Calculated properties

| Compound | Symmetry | System | Method | Remark | Result |
|---|---|---|---|---|---|
| α-cristobalite SiO2(101) with a surface Cl concentration of 4.9 × 10¹⁴ atoms/cm² | - | etch step (*O)3SiCl + HF(g) → (*O)2SiClF + *OH (HF breaking the Si-O back bond), 1.63 nm² cell | r2SCAN+rVV10 | - | change in the cell's outward dipole (with the products adsorbed, from the surface before the step) 0.06 e Å |
| amorphous In-Zn oxide (In:Zn = 1:2) | - | O atom (of a hydroxyl; neighbours Zn at 2.11 Å (which has 5 O), Zn at 2.13 Å (4 O), In at 2.32 Å (5 O); H at 0.989 Å; 0.99 Å from the defect) at interstitial H (charge +1; as a hydroxyl; nearest metals Zn at 2.4 Å, Zn at 2.5 Å, Zn at 2.6 Å, In at 2.7 Å and Zn at 3.0 Å) | r2SCAN meta-GGA | not checked against measurements; a learned potential made the glass; without the cell's charged background, about 0.2 eV higher per unit of positive charge; with the core hole its sign may differ | initial-state O 1s binding-energy shift (relative to its element's mean in the defect-free film) 0.72 eV; initial-state O 1s binding-energy shift (relative to the same atom without the defect) 0.85 eV |
| tetragonal (P42/nmc) Hf0.5Zr0.5O2 with Sc on 9.38% of the cation sites and V on 9.38% of the cation sites | - | stress-free, one quasi-random Hf13Zr13Sc3V3O64 cell | DFT-LDA | not checked against measurements | mean optical permittivity 5.61 |
| tetragonal Nb4N3 | No. 139 | Ag_{i} | PBEsol on r2SCAN geometries | not checked against measurements | solution energy (against bulk Ag) 5.63 eV |
| AlI3* → AlI2* + I* step on an Al3Sc(111) slab with Al/Sc termination and 2.5 Me-amd per nm² already adsorbed | - | 2.03 nm² cell, Me-amd: N,N'-dimethylacetamidinate | harmonic transition-state theory on rev-vdW-DF2 | this method missed its lab check on clean surfaces' barriers; an adsorbed state may be short-lived; it may split as it lands; may be too fast, as any rise to the separated fragments isn't counted | log10 of the forward rate constant in s⁻¹ (200 °C) 10.9; log10 of the forward rate constant in s⁻¹ (300 °C) 11.2; log10 of the forward rate constant in s⁻¹ (400 °C) 11.4 |
| clean (10-10) surface of wurtzite ZnO | - | surface O atom (bonded to H and 3 Zn; level with the adsorbate-free surface's top heavy atom) beside reacted HF (split into F (on Zn) and H (on O)), coverage 0.75 per nm² | r2SCAN ΔSCF on r2SCAN+rVV10 geometries | its lab check passed, but had no case like this; other products may be lower | core-level O 1s binding energy (from the vacuum level of the adsorbate-free surface, calibrated to one measured line) 537.61 eV; core-level O 1s binding-energy shift (relative to the substrate's own line) 2.14 eV; initial-state part of the O 1s shift (relative to the substrate's own line) 1.00 eV; final-state (screening) part of the O 1s shift (relative to the substrate's own line) 1.14 eV |
| GaN | - | (Si_{Ga}–Ca_{Ga}) defect complex, charge +1, spin 1/2, about C1 symmetry, nucleus: Si with 4 N at 1.73 to 1.80 Å, part of the defect, 5.36 Å from the atom with the most spin | HSE06 hybrid DFT | the isotropic part lacks core polarization | isotropic ²⁹Si hyperfine coupling a 0.18 MHz; axial ²⁹Si hyperfine coupling b (A∥ = a + 2b) -0.11 MHz |
| beta-Si3N4 | P63/m | C on Si's site next to Ti on Si's site, net spin 0 μB at charge 0 and 1 μB at charge -1, in a metastable form at charge 0 | HISS | such barriers missed their lab check, and real ones can be far lower | Marcus capture barrier (electron capture at charge 0) 2.24 eV; classical capture barrier from the configuration-coordinate curves (hole capture at charge -1) 2.14 eV; Marcus capture barrier (hole capture at charge -1) 1.87 eV |
| amorphous GaZnO_x (Ga/Zn = 1/1) | - | Ga atom (neighbours O at 1.85, 1.85 and 1.92 Å; H at 1.54 Å; nearest metal Ga at 3.08 Å; 1.54 Å from the defect) at an O vacancy holding two H (charge 0; as two H on metals; the missing O was bonded to 2 Ga and 1 Zn; nearest metals Ga at 1.7 Å, Ga at 2.9 Å, Ga at 3.1 Å, Zn at 3.6 Å and Ga at 3.7 Å) | HSE06 on r2SCAN geometries | such values missed their lab check; a learned potential made the glass; includes a lasting rearrangement of the glass | quadrupole coupling C_Q of ⁷¹Ga -29.4 MHz; field-gradient asymmetry η 0.69 |
| Ir(111), with a quarter layer of O in fcc hollows (2×2) | - | surface Ir atom (bonded to O and 9 Ir, and to C of the adsorbate; 1.0 Å below the adsorbate-free surface's top heavy atom) beside the adsorbed product of the step Ru(EtCp)2 → Ru(EtCp)* + EtCp*, coverage 0.98 per nm² | RPBE ΔSCF on r2SCAN+rVV10 geometries | its lab check passed, but had no case like this; the product may have lower forms | core-level Ir 4f7/2 binding energy (from the Fermi level, calibrated to one measured line) 60.75 eV; core-level Ir 4f7/2 binding-energy shift (relative to the substrate's own line) -0.06 eV |
| an O dangling bond (backed by two Hf) with F in place of the O near the interface of amorphous HfO2 on monolayer MoS2 | - | 1.4 Å into the amorphous HfO2 from interface 2 | r2SCAN+rVV10 | one site in one model; shallow levels aren't counted | stable charge across the gap of monolayer MoS2 0.00 e |
| Si | - | (V_{Si}–Bi_{Si}) defect complex, charge +1, spin 1, about Cs symmetry, nucleus: Bi with 3 Si at 2.74 to 2.77 Å, part of the defect, 3.31 Å from the atom with the most spin | HSE06 hybrid DFT | the ground state is unsure; the isotropic part lacks core polarization | principal ²⁰⁹Bi hyperfine value (smallest in size) 3076 MHz; principal ²⁰⁹Bi hyperfine value (middle in size) 3098 MHz; principal ²⁰⁹Bi hyperfine value (largest in size) 3169 MHz |
| amorphous InGaO_x (In/Ga = 2/1) | - | O atom (neighbours In at 2.12 Å (which has 6 O), In at 2.15 Å (3 O), In at 2.19 Å (6 O); 3.67 Å from the defect) at an O vacancy (charge 0; the missing O was bonded to 4 In; nearest metals In at 1.8 Å, In at 2.1 Å, In at 2.3 Å, In at 2.7 Å and Ga at 3.7 Å), 1 eV broadening, energy scale calibrated to ZnO's measured peak | r2SCAN with a full core hole | such values missed their lab check; a learned potential made the glass | onset of the O K-edge absorption (where the cross-section reaches 0.25 Mb) 530.96 eV; centroid of the O K-edge absorption (over 528 to 548 eV) 538.16 eV; peak energy of the O K-edge absorption (1st of 3 peaks) 532.6 eV; peak energy of the O K-edge absorption (2nd of 3 peaks) 537.6 eV; peak energy of the O K-edge absorption (3rd of 3 peaks) 544.1 eV |
| O diffusion in bulk bcc Nb | - | - | DFT (PBEsol) | the same calculation in r2SCAN missed its lab check | activation energy including any defect formation 1.08 eV |
| β-Ga2O3 | No. 12 | (Li_{Ga}–C_{O}) defect complex, charge +1, spin 1/2, on the Ga site with 6 O at a mean 2.00 Å and the O site with 4 Ga at a mean 2.01 Å, about Cs symmetry, nucleus: Ga with 3 O at 1.83 to 1.84 Å and 1 C at 2.01 Å, 2.01 Å from the atom with the most spin | PBEsol on HSE06 geometries | this charge is never the stable one; the isotropic part lacks core polarization | isotropic ⁶⁹Ga hyperfine coupling a 500 MHz; axial ⁶⁹Ga hyperfine coupling b (A∥ = a + 2b) 18.2 MHz |
| tetragonal SrTiO3(001) (SrO termination), clean at the outset, after O→Cl exchange of 2.5 O per nm² with 2 Cl per O removed | - | 1.21 nm² cell | r2SCAN+rVV10 | a rebuilt layer, which a real surface needn't reach; from a provisional projection | mean Cl-Ti ICOHP (added Cl bonded to 4 Sr and 1 Ti) -1.12 eV; mean Cl-Ti bond order ICOBI (added Cl bonded to 4 Sr and 1 Ti) 0.17; mean Cl-Sr ICOHP (added Cl bonded to 4 Sr and 1 Ti) -0.67 eV; mean Cl-Sr bond order ICOBI (added Cl bonded to 4 Sr and 1 Ti) 0.09 |
| Pca2₁ Hf0.5Zr0.5O2 with Zn on 6.25% and W on 6.25% of the cation sites | - | stress-free, one quasi-random Hf14Zr14Zn2W2O64 cell, uniform polarization reversal through the tetragonal structure | r2SCAN meta-GGA | not checked against measurements | switching barrier 38.4 meV per formula unit; energy of the reversed state relative to the start, with the dopants left in place -3.9 meV per formula unit; spontaneous polarization (half the charge switched along c) 49.9 μC/cm² |
| (2×1)-reconstructed Si0.5Ge0.5(100) with each dimer atom capped by a single Cl | - | O atom (in OH; bonded to H, and to 2 Si of the surface) of reacted H2O2 (split into 2 × OH (on Si)), coverage 0.82 per nm² | HSE06 ΔSCF on r2SCAN+rVV10 geometries | one random arrangement of the alloy; other products may be lower | core-level O 1s binding energy (from the vacuum level of the adsorbate-free surface, calibrated to one measured line) 538.46 eV |
| bixbyite In2O3 | - | (V_{In}–Mg_{In}) defect complex, on the In site with 6 O neighbours at a mean 2.18 Å and the In site with 6 O neighbours at a mean 2.19 Å, net spin 0 μB at charge -2 and 1 μB at charge -3, in a metastable form at charge -2 | HSE06 hybrid DFT | one charge is never the lowest (negative U); a lower electronic state was found; the pair isn't bound at some charges; such values missed their lab check | relaxation energy (charge -2, from the geometry of charge -3) 2.50 eV |
| AlN | - | (Ca_{Al}–Ca_{Al}) defect complex, in its lowest form at each charge | HSE06 hybrid DFT | not checked against measurements | lowest principal value of the elastic dipole (positive if it expands the crystal) (charge -1, Fermi level at the valence band top) 18.8 eV; middle principal value of the elastic dipole (positive if it expands the crystal) (charge -1, Fermi level at the valence band top) 40.5 eV; highest principal value of the elastic dipole (positive if it expands the crystal) (charge -1, Fermi level at the valence band top) 41.7 eV |
| Si3N4 on polar-face Al0.25Ga0.75N | - | Al atom (bonded to 4 N at 1.89 to 1.91 Å; 3.3 Å from the defect's centre; 3.3 Å into the Al0.25Ga0.75N from the interface at the metal face (0001) of Al0.25Ga0.75N) at interstitial H (charge +1; 1.4 Å into the Al0.25Ga0.75N from the interface at the metal face (0001) of Al0.25Ga0.75N) in a stack | HSE06 ΔSCF | atoms' shifts narrowly missed their lab check; one small model of the interface; the frozen core made Al's shifts 12% off in test molecules | core-level Al 2p binding-energy shift (relative to the same atom without the defect) 0.45 eV |
| unsupported 6-cation-layer (001) slab cleaved from ferroelectric o-ZrO2 (Pca21) | - | polar axis c, 1×2 cell, with 2 × (OH⁻ added on the positive face and H⁺ added on the negative face), doped with 1 Ba for Zr and 1 O vacancy per 53 Å² cell, dopants in the middle layers | r2SCAN+rVV10 | not checked against measurements | solution energy (taking up rock-salt BaO and giving off monoclinic ZrO2) 0.462 eV per Ba |
| reaction SiH2I2* → SiHI2* + H* on Si-terminated C54-TiSi2(111) precovered with 3.9 (Cp) per nm² | - | 1.82 nm² cell | harmonic transition-state theory on rev-vdW-DF2 | this method missed its lab check on clean surfaces' barriers; an adsorbed state may be short-lived; it may split as it lands; the layer has a lower arrangement that the search missed; the layer rearranges into a higher form than its reference, and a lower one may exist; only an estimate, as no saddle converged | log10 of the forward rate constant in s⁻¹ (200 °C) 1.8; log10 of the forward rate constant in s⁻¹ (300 °C) 3.6; log10 of the forward rate constant in s⁻¹ (400 °C) 4.8 |
| Ni2Al3 | P-3m1 | Ca on Al's site, the lowest of the inequivalent sites | r2SCAN meta-GGA | not checked against measurements | solution energy (against bulk Ca and bulk Al) 2.63 eV |